## methylated a-SiO2 representing SiOCH, with surface densities of 2.8 nm⁻² for Si-CH3 and 1.4 nm⁻² for OH, reaction O-H* + Ru(cymene)(chd) → O-Ru(chd)(cymene·H)* (Ru(cymene)(chd) = (1,3-cyclohexadiene)(p-cymene)ruthenium) at a full inhibitor layer of acetic acid (bound by AcOH + OH* → C2H3O2* + H2O; 0.7 per nm²), lateral cell area 1.45 nm², under 10 Pa of gas
transition-state theory on HSE06-D3(BJ)//r2SCAN+rVV10 results
remark: not checked against measurements; an unconfirmed saddle; one patch of a glass that a learned potential made; the slab may have a lower form; with estimated vibrations
log10 of the rate constant from the adsorbed state in s⁻¹ at 250 °C: -10.5